Calculated properties

formula  space group  system  theory  remark  result
dinickel silicide  Pnma  random substitution of silicon by chlorine, defect-to-lattice-site ratio 6.2:100, corresponding to 19% of the silicon positions  PBEsol  many defects may have changed form on relaxing  typical Cl–Cl nearest-neighbor distance 3.06 Å; typical interatomic distance from chlorine to the closest silicon atom 3.20 Å; typical interatomic distance from chlorine to the closest nickel atom 2.23 Å; typical Si–Si nearest-neighbor distance 3.10 Å; typical interatomic distance from silicon to the closest nickel atom 2.26 Å; typical Ni–Ni nearest-neighbor distance 2.50 Å
rhodium silicide  Pnma  random substitution of silicon by chlorine, defect-to-lattice-site ratio 6.0:100, corresponding to 12% of the silicon positions  PBEsol  a cell changed shape, which a film might not allow  typical Cl–Cl nearest-neighbor distance 3.27 Å; typical interatomic distance from chlorine to the closest silicon atom 2.93 Å; typical interatomic distance from chlorine to the closest rhodium atom 2.39 Å; typical Si–Si nearest-neighbor distance 2.70 Å; typical interatomic distance from silicon to the closest rhodium atom 2.38 Å; typical Rh–Rh nearest-neighbor distance 2.81 Å